Q: What does r2SCAN-D4//ωB97X-D3(BJ) give for the gas-phase ion-pair formation e⁻ + HfCl2(OEt) → HfCl(OEt)⁺ + Cl⁻ + e⁻ (remark: not checked against measurements)?
A: The thermochemical threshold at 0 K is 8.37 eV.

Task: estimate the B2GP-PLYP-D3(BJ)//ωB97X-D3(BJ) result for electron-impact dissociative attachment of MoHCl3 gas forming MoHCl2 and Cl⁻ (remark: not checked against measurements).
Answer: thermochemical threshold at 0 K 0.45 eV

Q: What does B2GP-PLYP-D3(BJ)//ωB97X-D3(BJ) give for the gas-phase dissociative electron attachment e⁻ + Co(CO)(NO)(N2) → Co(CO)(N2)⁻ + NO (remark: not checked against measurements)?
A: The thermochemical threshold at 0 K is 1.19 eV.

Q: What does ωB97M-V//ωB97X-D3(BJ) give for the Cl⁻ + TiCl2(OAc)⁺ ion-pair channel of gas-phase TiCl3(OAc) under electron impact (remark: not checked against measurements)?
A: The thermochemical threshold at 0 K is 7.56 eV.